DFT results

* Rb2(NO2)I (space group Cm, monoclinic): r²SCAN+rVV10 theoretical density 3.22 g/cm3, signed distance to the hull of all other phases (positive above) 22 meV per atom, E_coh 3.51 eV per atom
* NaHg2InO4 (space group C2/m), gap: HSE06, wavelength: 589, thickness: 500: r²SCAN with independent particles and HSE06's gap spread in the absorption edge across light polarizations 0.68 eV, α(589 nm) 0.00 per μm, photovoltaic efficiency limit for an absorber thickness of 500 nm 2.7 %, independent-particle electronic dielectric constant 4.39, reciprocal dispersive power 18.5
* NaTaXe2Cl6 (space group Fm-3m, cubic): r²SCAN+rVV10 average volume per atom 30.2 Å³ per atom
* Pb2Ta3S6 (space group R3m, rhombohedral): r²SCAN, from the Fermi surface direction-averaged plasma frequency 4.14 eV
* Li4CdAs2 (space group Pmm2, orthorhombic): r²SCAN+rVV10 magnetic moment per atom 0.00 μB per atom
* LiCaFeAs2 (space group P2_1/c, monoclinic): DFT-r2SCAN calculated energy band gap 0.55 eV
* HgBeCl4 (space group P4_2/m, tetragonal): r²SCAN+rVV10 theoretical density 3.67 g/cm3, signed distance to the hull of all other phases (positive above) 92 meV per atom, E_coh 2.83 eV per atom
* MoSn5Se2 (space group P-3m1, trigonal): r²SCAN+rVV10 degree of current spin polarization (negative when minority-spin dominated) 0.0 %, root-mean-square band velocity at EF 10.60 10⁵ m/s, ωp,min over all directions 0.43 eV, electron mean free path–resistivity product λρ_0 14.6 10⁻¹⁶ Ω m², resistivity–mean free path product along the most favorable axis 9.8 10⁻¹⁶ Ω m², ħω_p (largest principal component) 7.76 eV